DFT results

- Li$_3$Y$_2$Co$_9$O$_{18}$ [#12], species: O2, start: crystal: DFT (r2SCAN) (remark: the crystal is unstable) reaction energy for O$_2$ evolution 1.24 eV per molecule